Computed values

rev-vdW-DF2//r2SCAN+rVV10 predicts that the reaction O-H* + Hf(NMe2)4 → O-Hf(NMe2)3* + HNMe2 (Hf(NMe2)4 = tetrakis(dimethylamido)hafnium) at a full inhibitor layer of trimethoxy(propyl)silane (bound by Si(nPr)(OMe)3 + H* → SiC5H13O2* + CH4O; 1.8 per nm²), less one molecule per cell, on O-terminated TiN(111) with 1 ML O on the sites of the next N layer and H on 1/3 of the O atoms (A = 1.62 nm² per cell) (remark: not checked against measurements; other bonds change too) has a reaction energy including product desorption, relative to the separated reactants of -3.12 eV. dielectric-dependent range-separated hybrid r2SCAN predicts that Si_N in free-standing monolayer h-BN (remark: such values missed their lab check) has a transition level ε(+/0) measured from the VBM of 1.27 eV, a (+1/0) transition level referenced to vacuum of -6.58 eV, a transition level ε(0/-) measured from the VBM of 4.53 eV and a (0/-1) transition level referenced to vacuum of -3.32 eV. r²SCAN predicts that an O atom (bonded to 2 In and 2 Ga; 3.00 Å from the defect) at an O vacancy (charge 0; the missing O was bonded to 3 In and 1 Zn; nearest metals In at 1.9 Å, In at 2.2 Å, Zn at 2.3 Å, In at 2.3 Å and Zn at 3.2 Å) in amorphous In-Ga-Zn oxide (In:Ga:Zn = 4:2:3) (remark: not checked against measurements; a learned potential made the glass; it may ionize in a larger cell; with the core hole its sign may differ) has an initial-state O 1s core-level binding energy shift relative to the O average in the defect-free film of -0.01 eV and an initial-state chemical shift of the O 1s XPS binding energy from the same atom's defect-free value of 0.14 eV. ωB97M-V//ωB97X-D3(BJ) predicts that the gas-phase dissociation TiF2(OH)⁻ → TiF(OH)⁻ + F (remark: not checked against measurements) has a D(0 K) of 6.26 eV. r²SCAN gives the O-site N dopant in low-density a-InGaZnO₄ (4.75 g/cc) (where the host O had one 1.82 Å bond to Ga and two bonds to In of 2.06 and 2.11 Å) (remark: a learned potential made the glass; not checked against measurements, and a related check on crystals missed; a single hole may be bound too weakly; one site in one model) a transition level ε(+/0) measured down from the CBM of 0.77 eV, a transition level ε(0/-) measured down from the CBM of 0.20 eV, a transition level ε(+/0) measured from the VBM of 0.83 eV and a transition level ε(0/-) measured from the VBM of 1.40 eV. RPBE//r2SCAN+rVV10 predicts that the removal of one surface atom as SiCl4(g) on (101̄0) face of beta-Si₃N₄, initially pristine, after chlorine adsorption to a coverage of 9.1 atoms per nm² (surface area of 1.32 nm² per cell) (remark: not checked against measurements; a rebuilt layer, which a real surface needn't reach; an upper bound) has a minimum removal energy over the sites sampled, any ligands coming from the surface of 1.22 eV. rev-vdW-DF2//r2SCAN+rVV10 predicts that the etch step *Ga + *OH + HCl(g) → *Ga-Cl + H2O(g) (HCl turning OH into H2O) on hydroxylated β-Ga2O3(010), with 5.8 terminal OH and 5.8 bridging OH per nm² (1.37 nm² cell) (remark: not checked against measurements; no saddle was found) has an effective barrier (largest energy rise from an earlier to a later state along the pathway, including desorption) of 0.72 eV. binary-encounter-Bethe (BEB) theory on Hartree-Fock orbitals with an ωB97M-V threshold predicts that gaseous CH3CF=CH2 (name: 2-fluoropropene) has a maximum total EI cross section of 7.75 Å². r2SCAN+rVV10 gives an MFM capacitor of tetragonal (P4mm) PbTiO₃ (001) with its TiN(001) top and bottom electrodes shorted (16 cation planes thick, ending in TiO2 below and PbO above, rock-salt TiN strained to fit the film, abrupt single-domain model) (remark: not checked against measurements; the electrode is strained by up to 8.1%; sensitive to the k-mesh; carriers spilled into the film in r2SCAN+rVV10, so barriers and fields reflect a pinned band edge, not the interface) a ΦBn(P↑) − ΦBn(P↓), averaged over both interfaces of 0.08 eV. PBE0-D3(BJ)//ωB97X-D3(BJ) predicts that the gas-phase dissociative electron attachment e⁻ + Ni(MeCp)F → NiF + MeCp⁻ (remark: not checked against measurements) has a thermochemical reaction threshold ΔE(0 K) of 2.09 eV. optB88-vdW//rev-vdW-DF2 predicts that CoSi(100) slab with Co/Si termination and a CH₃C adsorbate layer (in-plane cell area 1.17 nm²) (remark: not checked against measurements) has an adsorbate formation energy averaged over the layer, 7.7 nm⁻², with chemical potentials set by CH₄(g) and H₂(g) of 2.29 eV. HSE06+rVV10 on r2SCAN+rVV10 geometries gives one Co atom on free-standing pristine graphene, at 2% biaxial tension (remark: the same calculation in r2SCAN+rVV10 missed its lab check) an E_sheet + E_free atom − E_sheet+atom at the most stable site of 0.43 eV and an energy at the penetration transition state, referenced to the free atom of 6.83 eV. PBE0-D3(BJ) predicts that gaseous SbBr3 has a molecular dipole moment of 2.07 D, an E_HOMO of -8.09 eV, a theoretical HOMO–LUMO gap of 5.92 eV, an E_ZPE of 6.1 kJ/mol, a standard molar entropy at 298 K of 368 J/(mol K) and a calculated harmonic wavenumber of the strongest IR absorption band of 251 cm^-1. transition-state theory on rev-vdW-DF2//r2SCAN+rVV10 gives Mo(C6H6)2 adsorbed on a full inhibitor layer of acetic acid (bound by AcOH + OH* → C2H3O2* + H2O; 5.4 per nm²), less one molecule per cell, on amorphous Al₂O₃ surface bearing 7.2 OH groups per nm² (A = 1.11 nm² per cell) (remark: not checked against measurements; a structure isn't fully relaxed; one patch of a glass that a learned potential made; the reference layer relaxed to a lower form; the slab has a lower form; with estimated vibrations) an Arrhenius desorption activation energy of the intact molecule at 250 °C of 0.51 eV, a 150 °C rate constant for desorption as the intact molecule, as log10(k/s⁻¹) of 10.4, a 250 °C rate constant for desorption as the intact molecule, as log10(k/s⁻¹) of 11.6 and a 350 °C rate constant for desorption as the intact molecule, as log10(k/s⁻¹) of 12.3. ωB97X-D3(BJ) gives the gas-phase protolysis Pt(CH3)2(cod) + HI → Pt(CH3)(cod)I + CH4 (cod: 1,5-cyclooctadiene) a r(Pt–C) of the reacting bond in the first reactant of 2.06 Å, a Mayer bond order (MBO) of the reactive Pt–C bond in the first reactant of 0.93, a Pt Hirshfeld charge (first reactant) of 0.36 e, an internuclear distance of the reacting H–I bond in the second reactant of 1.61 Å and a Mayer bond order (MBO) of the reactive H–I bond in the second reactant of 0.99. ωB97M-V/SMD//B3LYP-D4 predicts that the fourth intermediate in the aqueous cleavage of the Ge-O bond of Ge(OH)F2-OGe(OH)3 (a cluster model of GeO2) by HF (3 further explicit waters, etchant at 1 mol/L, associative path; at this point: adduct) has a Ge–O(leaving group) Wiberg bond index of 0.29, a charge of the central Ge in Knizia's intrinsic atomic orbital scheme of 1.81 e and an IAO charge q(O) of the leaving atom of -0.78 e.